DFT results

At the DFT (r2SCAN) level, a neutral vanadium antisite on the tantalum site (site 1 of 2) in trigonal tantalum niobium vanadium nitride (Ta₂NbV₂N₅) [P3m1] (40-atom cell, from the pure elements) shows a defect formation energy of 0.01 eV. At the DFT (LDA) level, the (010) surface of Pd3Sb2 [Ibam] (10.9 Å film) shows a calculated band gap Eg of 0.00 eV. At the HSE06+D3 level, a two-dimensional crystal of tetragonal YBiO₂I₂ [P4mm] (2 layers) shows an average nearest-neighbor distance ⟨dNN⟩ of 2.629 angstrom, a vertical height h between the lowest and highest atoms of 15.64 angstrom and a mean layer spacing of 9.558 angstrom. At the rVV10 level, antimony at the sulfur position (Sb_{S}) (site 7 of 7) in monoclinic ordered TaWS₃.₅Se₀.₅ [Cm] (1 in 21) shows a mean density of states in a window of roughly ±0.4 eV centred on EF of 0.376 states/eV per atom.